formula, space group, case, method, remark, result
4H-SiC, "P63mc, hexagonal", "O_{i}-Ga_{Si}, 4H polytype, charge 0, spin 1/2, on the quasi-cubic site of Si, about Cs symmetry, nucleus: Si with 4 C at 1.86 to 1.89 Å, 4.46 Å from the atom with the most spin, mean of 2 alike", HSE06 hybrid DFT, the isotropic part lacks core polarization, smallest-magnitude principal value of the ²⁹Si hyperfine tensor -10.3 MHz; median-magnitude eigenvalue of A(²⁹Si) -10.5 MHz; largest-magnitude principal component of A(²⁹Si) -14.8 MHz
chlorine-terminated silicon (100) in the 2×1 reconstruction (one Cl at each end of every dimer), -, "one impact of a neutral 25 eV Xe atom, at the instant of maximum force on the projectile, normal incidence onto a 0 K slab, aimed 0.1 Å from the highest Si, flight line 0.75 Å from Cl (1.9 Å above the top) and 0.10 Å from Si (at the top)", r2SCAN meta-GGA, "not checked against measurements; one trajectory, not a mean", potential energy referenced to the undisturbed surface and a distant projectile 6.43 eV
the reaction Sc(N(CH3)2)2* → Sc(CH3NCH2)(N(CH3)2)* + H* on Sc/Si-terminated ScSi(010) (axes c < a < b), -, -, rev-vdW-DF2, this method puts whole depositions too far uphill, reaction energy for separately adsorbed reactants and products -0.44 eV
siloxane-bridged bare quartz SiO2(0001) (α phase), -, "one impact of a neutral 25 eV Ne atom, incident along the normal, aimed at a point 0.1 Å from the highest Si atom, on a line that passes 1.57 Å from O at the top and 1.51 Å from O 0.1 Å below the top, slab at 0 K, depths below the host's highest atom, negative above it", r²SCAN molecular dynamics, "one trajectory, not a mean", total kinetic energy of the slab atoms after 36.2 fs 10.05 eV; total kinetic energy of the slab atoms after 44.9 fs 7.87 eV; total kinetic energy of the slab atoms after 85.2 fs 8.01 eV; total kinetic energy of the slab atoms after 253.5 fs 6.27 eV
"InP (110) surface, no adsorbates", -, "etch step CHF3(g) → CHF2 (on 1 P) + F (on 1 In) (CHF3 breaking its C-F bond), 1.47 nm² supercell", ωB97M-V//r²SCAN+rVV10, not checked against measurements, adsorption energy before reaction (negative if bound) -0.37 eV; reaction energy ΔEr from the isolated reactants to the product -0.81 eV
orthorhombic Sb2Se3, -, "B_{Se}, 4c Wyckoff site, 5 Sb neighbors at an average of 3.00 Å, chemical potentials referenced to the elemental phases (Δμi = 0)", rev-vdW-DF2 with HSE06 band edges, not checked against measurements, defect formation energy E^f for a mid-gap Fermi level 1.92 eV; ground-state defect charge for EF − EV = Eg/2 3 e
Al7BN8, "Cm, monoclinic", "K_{Al}, atomically ordered alloy, substitution at the 4b Wyckoff site, 4 neighbouring N atoms, average site–N distance 1.90 Å", DD-RSH-CAM, a lower state may be missing, FWHM at 300 K of the luminescence from electron capture by a centre of charge -1 0.67 eV
interstitial O near the interface of Al2O3 on cation-terminated In0.5Ga0.5As(001), -, "6.0 Å into the In0.5Ga0.5As from interface 2, the lower cation-terminated (001) face of In0.5Ga0.5As against Al2O3, bonded to 1 As + 1 Ga + 1 In at charge +2, bonded to 2 Ga + 2 In at charge -2", TASK, one site in one model; its depth differs with its charge; the same calculation in HSE06 missed its lab check, effective correlation energy U_eff at charge state +1 -0.19 eV
InGaZnO4 in a low-density amorphous state at 5.53 g/cm³, -, "In atom (neighbours O at 2.08, 2.13 and 2.26 Å; H at 1.69 Å; nearest metal Ga at 3.37 Å; 1.69 Å from the defect) at an O vacancy with one H 2.7 Å away (charge -1; as H on metal; the missing O was bonded to 2 In and 1 Zn; the metals nearest to the vacant site are Zn at 1.7 Å, In at 1.7 Å, In at 2.3 Å, Zn at 3.2 Å and In at 3.3 Å)", r²SCAN ΔSCF, "not checked against measurements; a learned potential made the glass; metals trap two of the electrons, and in HSE06 such forms are almost never as stable as charge +1; without the cell's charged background, about 0.2 eV higher per unit of positive charge", ΔBE(In 3d) relative to the In mean in the defect-free film -0.06 eV
the gas-phase ligand exchange MoO2(acac)2 + Zn(C2H5)2 → MoO2(C2H5)(acac) + Zn(C2H5)(acac), -, acac: acetylacetonate, r²SCAN-D4//ωB97X-D3(BJ), not checked against measurements, ΔrH(298 K) -21.9 kJ/mol
substitutional N on an O site near the amorphous SiO2/amorphous InGaZnO4 interface, -, "3.0 Å from interface 1 in a-InGaZnO4, coordinated by 1 Ga, 1 In and 2 Zn", HSE06 hybrid DFT, one site in one model; a metastable level; the glass itself may hold the carrier; includes a wider rearrangement of the stack; not converged with the cell's size; its depth differs with its charge; this method missed its lab check, +1/0 trap level above the valence band edge of amorphous InGaZnO4 2.53 eV; trap level (+1/0) below EC of a-InGaZnO4 0.09 eV; +1/0 trap level above the valence band edge of amorphous SiO2 2.90 eV; trap level (+1/0) below EC of a-SiO2 4.57 eV
theta-Al2O3, -, "H_{i}-N_{O}, charge +1, spin 1/2, on the O site with 3 Al at a mean 1.79 Å, about C1 symmetry, nucleus: Al with 3 O at 1.75 to 1.79 Å and 1 N at 1.83 Å, 1.83 Å from the atom with the most spin", HSE06 hybrid DFT, this charge is never the stable one; the isotropic part lacks core polarization, ²⁷Al isotropic hyperfine coupling constant -33.3 MHz; axial part b of the aluminum-27 hyperfine interaction (A∥ = A_iso + 2b) -0.80 MHz
"Sn-substituted ZnO in the zinc blende structure, 2.08% of cation sites, charge-balanced by empty cation sites (2.08% of cation sites)", -, "unstressed, disorder represented by a single Zn46SnO48 quasirandom cell", r²SCAN+rVV10, -, effective coordination number of zinc 4.0; average bond distance of Zn to its bonded neighbors 1.964 Å; effective coordination number of tin 4.0; average bond distance of Sn to its bonded neighbors 1.969 Å; effective coordination number of oxygen 3.9; average bond distance of O to its bonded neighbors 1.965 Å
C on Ga's site near the interface of Si3N4 on the polar faces of GaN, -, "5.7 Å into the GaN from interface 1, the Ga face, (0001), of GaN against Si3N4", r2SCAN meta-GGA, one site in one model; one charge is only metastable; the same calculation in HSE06 missed its lab check, +1/0 CTL relative to the GaN VBM 2.52 eV
a-GaZnO (Ga:Zn = 1:1), -, "Zn atom (bonded to 5 O; to 4 O without the defect; 2.56 Å from the defect) at interstitial H (charge -1; as a hydroxyl; nearest metals Zn at 2.6 Å, Ga at 2.6 Å, Zn at 2.7 Å, Zn at 2.8 Å and Ga at 2.9 Å)", r2SCAN meta-GGA, such values missed their lab check; a learned potential made the glass; metals trap two of the electrons, C_Q(⁶⁷Zn) -21.8 MHz; electric field gradient asymmetry parameter 0.45
monoclinic ZrO2, "P21/c, monoclinic", "Ga_{Zr}-Ga_{Zr}, charge -1, spin 1/2, about C1 symmetry, nucleus: Ga with 4 O at 1.91 to 1.94 Å, part of the defect, 2.61 Å from the atom with the most spin", DD-PBE0 on HSE06 geometries, this charge is never the stable one, ⁶⁹Ga quadrupole coupling constant 32.8 MHz; integrated spin magnetization in the atom's Voronoi volume -0.005 electrons
AlCl2F adsorbed on Al/Ir-terminated IrAl(110) precovered with 11.7 F per nm², -, 1.02 nm² cell, rev-vdW-DF2, the surface itself rearranges; an adsorbed state may be short-lived; the layer has a lower arrangement that the search missed; may include a further rebuilding of the surface, r(Al–F) within the adsorbate 1.83 Å
Si–N bond cleavage in Si(NHSiH3)F2-NHSiH3 (a silicon nitride cluster model) by HF2⁻ with NH4⁺ in aqueous solution, -, "associative route in 1 M pre-associated etchant with 3 extra explicit solvent waters, an alternative to the lowest-lying route located", r²SCAN-D4/SMD//B3LYP-D4, this method missed its lab check; ωB97M-V's Si-N barriers are far below those from measured etch rates, activation free energy at 25 °C (largest rise from the reactants or any earlier minimum) 31.7 kJ/mol
"hydroxylated rutile SnO2(110), with 4.7 terminal OH and 4.7 bridging OH per nm²", -, "reaction O-InCl2* + H2O → O-InCl(OH)* + HCl (co-reactant's ligand exchange; following O-H* + InCl3 → O-InCl2* + HCl; the grafted In is bonded to one O and one OH of the surface), 1.29 nm² cell", RPBE//r²SCAN+rVV10, not checked against measurements; sensitive to the slab's thickness, "adsorption energy before reaction (negative if bound) -0.42 eV; overall reaction energy at the best site found, separated reactants to separated products 0.52 eV; energy of reaction from isolated reactants to adsorbed products, before any product desorbs 0.61 eV"
hexagonal La2O3, "P-3m1, trigonal", "C_{La}, spin-polarized, total moment 1 μB at charge state +2 and 0 μB at charge state +1", HSE06 hybrid DFT, "the same atoms are lower as another defect; from an extrapolated curve; such barriers missed their lab check, and real ones can be far lower", Marcus activation energy for electron capture by the defect in charge state +2 2.09 eV
amorphous Ga2O3, -, "Ga atom (bonded to 4 O; 3.30 Å from the defect) at interstitial H (charge +1; as a hydroxyl; nearest metals Ga at 2.4 Å, Ga at 2.7 Å, Ga at 3.1 Å, Ga at 3.3 Å and Ga at 3.3 Å)", HSE06 on r²SCAN geometries, such values missed their lab check; a learned potential made the glass, nuclear quadrupole coupling constant C_Q of ⁷¹Ga 37.0 MHz
a-InGaO (In:Ga = 3:1), -, "H atom (of a hydroxyl; nearest O at 0.992 and 1.87 Å; its O has Ga at 2.08 Å (which has 6 O), In at 2.14 Å (5 O), Ga at 2.16 Å (5 O)) at interstitial H (charge +1; as a hydroxyl; nearest metals In at 2.6 Å, Ga at 2.6 Å, Ga at 2.7 Å, In at 2.9 Å and In at 2.9 Å)", LAK on r²SCAN geometries, "such values missed their lab check, which had only other elements; a learned potential made the glass", quadrupolar coupling C_Q(²H) 0.213 MHz; electric field gradient asymmetry parameter 0.03
cubic diamond (C), -, "Mg_{C}-Be_{C}, charge 0, spin 1, about C3v symmetry, nucleus: C with 4 C at 1.49 to 1.55 Å, 1.49 Å from the atom with the most spin, mean of 3 alike", HSE06 hybrid DFT, -, principal ¹³C hyperfine coupling constant of smallest magnitude -6.87 MHz; ¹³C hyperfine tensor eigenvalue with the second-largest absolute value -8.80 MHz; principal ¹³C hyperfine coupling constant of largest magnitude -9.31 MHz; core-polarization correction to the ¹³C Fermi-contact hyperfine coupling 0.66 MHz
amorphous TaB2 with one Ta atom replaced by Sb, -, site-averaged, r2SCAN meta-GGA, not checked against measurements; a learned potential made the glass; some hops end in hardly any well; sites were chosen for an easy hop of the host's atom, activation barrier for a jump into an adjacent vacant Ta site 0.86 eV
amorphous HfO2 on monolayer WS2, -, Hf atom (bonded to 6 O at 1.96 to 2.30 Å; 1.9 Å from the defect's centre; 2.2 Å into the amorphous HfO2 from the interface) at an O vacancy (charge +2; 1.1 Å into the amorphous HfO2 from the interface) in a stack, PBEsol ΔSCF on HSE06+D3(BJ) geometries, atoms' shifts narrowly missed their lab check; one small model of the interface; atoms move off their sites; the defect has rebonded away from its first site; the frozen core made Hf's shifts 21% too large in test molecules, "change in the same atom's Hf 4f binding energy on introducing the defect 0.87 eV; Hf 4f binding-energy shift excluding final-state screening, vs. the same atom with no defect 0.89 eV; final-state relaxation contribution to the Hf 4f BE shift vs. the same atom with no defect -0.02 eV"
substitutional N on an O site near the amorphous Al2O3/amorphous InGaZn4O7 interface, -, "1.0 Å from interface 1 in a-InGaZn4O7, coordinated by 1 Al, 2 Ga and 1 Zn", HSE06 hybrid DFT, one site in one model; a metastable level; the glass itself may hold the carrier; includes a wider rearrangement of the stack; this method missed its lab check, +2/+1 trap level above the valence band edge of amorphous Al2O3 1.37 eV; trap level (+2/+1) below EC of a-Al2O3 4.07 eV
the reaction CH2CNH* → CHCNH* + H* on Pt(111), -, -, rev-vdW-DF2, not checked against measurements, reaction energy for separately adsorbed reactants and products 0.04 eV
fluorinated m-HfO2(-111) slab with 18.3 F atoms per nm² of surface, -, "Al atom (in CH3Al; bonded to C, and to 3 F of the surface) of reacted AlHMe2 (split into CH3Al (on F) and CH4 (with no bond to the surface)), coverage 0.76 × 10¹⁴ cm⁻²", HSE06 ΔSCF on r²SCAN+rVV10 geometries, "its lab check passed, but had no case like this; the surface is metastable, as it has a lower form; its calibration, in a metal, may not carry over; other products may be lower", "Al 2p3/2 core ionization energy (relative to the vacuum level of the surface with no adsorbate, calibrated using one experimental peak) 82.53 eV"
"hydroxylated bixbyite Y2O3(111) [3.1 bridging OH nm⁻², 2.1 OH nm⁻² → Br]", -, "removal of one surface atom as YBr3(g), 1.94 nm² supercell", rev-vdW-DF2//r²SCAN+rVV10, not checked against measurements; an upper bound, "removal energy at the easiest site found, with any ligands taken from the surface 11.27 eV"
[Ga(C7H6N2)(OH)(H2O)4]2+ in water, -, "octahedral, singlet, ligand bound by 1 ring N, protonated at ring N; ligand, in any protonation state: benzimidazole", B3LYP-D4/C-PCM with 12 explicit outer waters, -, ⟨r(Ga–N_ring)⟩ 2.031 Å; average Ga–OH bond length 1.911 Å; mean bond length ⟨Ga–Ow⟩ 2.046 Å; H-bond count with outer waters (solute as donor) 8; number of hydrogen bonds donated to the solute by outer-shell water molecules 3
AlH3(N(CH3)3) adsorbed on Mo(110) precovered with 2.3 (Cp) per nm², -, 1.75 nm² cell, r²SCAN+rVV10//rev-vdW-DF2, the same calculation in rev-vdW-DF2 missed its lab check on clean surfaces; it may split as it lands, "surface binding energy of the adsorbate, Eb (negative if bound) -3.65 eV"
H-covered diamond(110), -, "neutral As atom on C's site, 1.07 nm² cell", r²SCAN+rVV10, this method missed its lab check; a carrier lies partly on the slab's underside; includes a rearrangement of the surface; its electronic state is in doubt, segregation energy from the fifth atomic layer to the surface layer (negative if favourable) -4.04 eV